Relaxed structures from a DFT study of a neutral Al atom on Si's site in clean Si(001)-2×1, calculated in a cell of four dimers

They can include metastable forms and reference structures, such as a clean host or a free molecule. Learned potentials proposed many of the starting structures, and made any amorphous part.

A slab (AlH16Si111), relaxed in r2SCAN+rVV10 with the first 32 atoms held:
128
Lattice="10.8716 0 0 0 10.8716 0 0 0 32.5" pbc="T T F"
H 3.276 0.558 6
H 8.711 0.558 6
H 4.878 2.16 6
H 10.314 2.16 6
H 0.558 3.276 6
H 5.994 3.276 6
H 2.16 4.878 6
H 7.596 4.878 6
H 3.276 5.994 6
H 8.711 5.994 6
H 4.878 7.596 6
H 10.314 7.596 6
H 0.558 8.711 6
H 5.994 8.711 6
H 2.16 10.314 6
H 7.596 10.314 6
Si 4.077 1.359 6.968
Si 9.513 1.359 6.968
Si 1.359 4.077 6.968
Si 6.795 4.077 6.968
Si 4.077 6.795 6.968
Si 9.513 6.795 6.968
Si 1.359 9.513 6.968
Si 6.795 9.513 6.968
Si 0 0 8.327
Si 5.436 0 8.327
Si 2.718 2.718 8.327
Si 8.154 2.718 8.327
Si 0 5.436 8.327
Si 5.436 5.436 8.327
Si 2.718 8.154 8.327
Si 8.154 8.154 8.327
Si 1.359 1.359 9.68
Si 6.794 1.359 9.687
Si 4.077 4.077 9.686
Si 9.512 4.077 9.681
Si 1.359 6.795 9.687
Si 6.795 6.794 9.681
Si 4.076 9.513 9.68
Si 9.513 9.513 9.687
Si 2.717 -0.001 11.036
Si 8.154 0 11.047
Si 0.001 2.718 11.035
Si 5.434 2.717 11.047
Si 2.719 5.436 11.047
Si 8.154 5.435 11.038
Si 0 8.154 11.048
Si 5.436 8.154 11.035
Si 4.071 1.353 12.4
Si 9.518 1.364 12.398
Si 1.355 4.072 12.399
Si 6.798 4.08 12.4
Si 4.083 6.801 12.399
Si 9.508 6.791 12.401
Si 1.363 9.518 12.401
Si 6.79 9.509 12.399
Si 0.005 0.007 13.758
Si 2.708 2.708 13.758
Si 8.162 2.724 13.757
Si 5.442 5.442 13.757
Si 10.868 5.43 13.758
Si 8.143 8.147 13.759
Si 2.728 8.163 13.758
Si 5.43 10.865 13.759
Si 1.354 1.359 15.14
Si 6.799 1.358 15.097
Si 4.074 4.076 15.092
Si 9.512 4.08 15.133
Si 1.364 6.797 15.095
Si 6.794 6.792 15.139
Si 4.08 9.513 15.14
Si 9.508 9.514 15.095
Si 5.444 2.726 16.438
Si 2.717 5.432 16.447
Si -0.001 8.156 16.438
Si 2.719 0.002 16.504
Si 10.863 2.72 16.504
Si 8.162 5.44 16.506
Si 5.433 8.146 16.509
Si 8.149 10.866 16.455
Si 9.48 1.345 17.839
Si 4.104 1.392 17.819
Si 1.365 4.106 17.831
Si 6.78 4.061 17.833
Si 4.058 6.76 17.841
Si 9.545 6.821 17.836
Si 1.336 9.487 17.827
Si 6.82 9.514 17.843
Si 5.461 0.027 19.172
Si 8.112 2.695 19.207
Si 2.757 2.773 19.168
Si 5.43 5.41 19.206
Si 0.019 5.466 19.21
Si 2.663 8.095 19.184
Si 8.199 8.169 19.214
Si 10.842 10.848 19.179
Si 1.382 1.366 20.421
Si 4.058 9.498 20.409
Si 9.481 4.1 20.487
Si 6.826 6.778 20.506
Si 6.766 1.355 20.63
Si 4.082 4.089 20.627
Si 9.531 9.525 20.641
Si 1.35 6.782 20.674
Si 0.049 2.77 21.748
Si 5.441 8.184 21.748
Si 2.682 10.83 21.748
Si 8.164 5.401 21.941
Si 8.149 0.013 22.008
Si 5.352 2.654 22.006
Si 2.782 5.469 22.055
Si 0.006 8.181 22.064
Si 9.633 1.407 23.224
Si 3.887 1.313 23.252
Si 1.429 3.958 23.27
Si 9.399 6.855 23.344
Si 4.107 7.012 23.313
Si 6.785 9.425 23.277
Si 1.525 9.479 23.329
Al 6.649 4.017 23.52
Si 0.828 0.7 23.989
Si 4.704 10.161 24.015
Si 8.837 3.37 24.144
Si 6.144 6.263 24.126
Si 10.445 4.969 24.199
Si 2.333 2.304 24.739
Si 7.73 7.835 24.721
Si 3.154 8.589 24.807

A slab (AlH16Si111, net moment 1 μB), relaxed in r2SCAN+rVV10 with the first 32 atoms held:
128
Lattice="10.8716 0 0 0 10.8716 0 0 0 32.5" pbc="T T F"
H 3.276 0.558 6
H 8.711 0.558 6
H 4.878 2.16 6
H 10.314 2.16 6
H 0.558 3.276 6
H 5.994 3.276 6
H 2.16 4.878 6
H 7.596 4.878 6
H 3.276 5.994 6
H 8.711 5.994 6
H 4.878 7.596 6
H 10.314 7.596 6
H 0.558 8.711 6
H 5.994 8.711 6
H 2.16 10.314 6
H 7.596 10.314 6
Si 4.077 1.359 6.968
Si 9.513 1.359 6.968
Si 1.359 4.077 6.968
Si 6.795 4.077 6.968
Si 4.077 6.795 6.968
Si 9.513 6.795 6.968
Si 1.359 9.513 6.968
Si 6.795 9.513 6.968
Si 0 0 8.327
Si 5.436 0 8.327
Si 2.718 2.718 8.327
Si 8.154 2.718 8.327
Si 0 5.436 8.327
Si 5.436 5.436 8.327
Si 2.718 8.154 8.327
Si 8.154 8.154 8.327
Si 1.359 1.359 9.68
Si 6.795 1.359 9.686
Si 4.078 4.076 9.687
Si 9.511 4.078 9.682
Si 1.359 6.795 9.687
Si 6.795 6.795 9.68
Si 4.076 9.513 9.68
Si 9.514 9.512 9.687
Si 2.717 0 11.037
Si 8.155 0 11.046
Si 0 2.718 11.033
Si 5.436 2.716 11.048
Si 2.718 5.435 11.046
Si 8.152 5.438 11.04
Si 0.001 8.153 11.049
Si 5.436 8.155 11.033
Si 4.071 1.353 12.402
Si 9.519 1.364 12.397
Si 1.354 4.072 12.397
Si 6.796 4.081 12.402
Si 4.083 6.8 12.395
Si 9.509 6.791 12.403
Si 1.364 9.517 12.403
Si 6.79 9.508 12.397
Si 0.003 0.006 13.759
Si 2.704 2.708 13.758
Si 8.168 2.729 13.756
Si 5.433 5.44 13.76
Si 10.869 5.429 13.76
Si 8.143 8.148 13.758
Si 2.733 8.161 13.757
Si 5.433 10.865 13.758
Si 1.355 1.356 15.141
Si 6.798 1.367 15.088
Si 4.057 4.08 15.099
Si 9.521 4.076 15.142
Si 1.367 6.797 15.093
Si 6.796 6.786 15.132
Si 4.087 9.508 15.139
Si 9.504 9.518 15.098
Si 5.436 2.729 16.429
Si 0.002 8.155 16.431
Si 8.149 0.015 16.451
Si 0.001 2.715 16.519
Si 2.698 5.432 16.466
Si 8.159 5.436 16.503
Si 5.444 8.139 16.505
Si 2.723 10.869 16.498
Si 4.108 1.388 17.81
Si 6.772 4.057 17.824
Si 4.065 6.755 17.838
Si 9.55 6.815 17.826
Si 1.337 9.486 17.818
Si 6.827 9.525 17.825
Si 9.485 1.348 17.856
Si 1.359 4.095 17.873
Si 5.455 0.015 19.158
Si 8.087 2.691 19.212
Si 2.79 2.763 19.188
Si 5.432 5.405 19.206
Si 10.839 5.449 19.242
Si 2.664 8.091 19.169
Si 8.238 8.21 19.179
Si 10.859 10.846 19.187
Si 1.358 1.403 20.426
Si 6.818 6.858 20.421
Si 4.009 9.537 20.402
Si 9.369 4.126 20.547
Si 6.774 1.313 20.621
Si 1.37 6.748 20.639
Si 4.136 4.053 20.664
Si 9.573 9.512 20.664
Si 10.851 2.762 21.743
Si 5.407 8.202 21.684
Si 2.667 0.005 21.783
Si 8.211 0.031 22.016
Si 2.757 5.41 22.027
Si 8.017 5.571 21.958
Si 5.452 2.633 22.06
Si 0.088 8.144 22.058
Si 4.227 6.863 23.19
Si 6.767 9.462 23.201
Si 3.912 1.335 23.293
Si 9.683 1.422 23.273
Si 1.377 3.925 23.268
Si 9.528 6.787 23.347
Si 1.632 9.377 23.361
Al 7.047 3.702 23.589
Si 0.868 0.584 23.983
Si 6.195 5.869 24.016
Si 4.703 10.149 24.024
Si 10.203 4.664 24.079
Si 7.645 7.655 24.399
Si 2.292 2.276 24.752
Si 3.302 8.433 24.755
Si 8.908 2.95 24.934
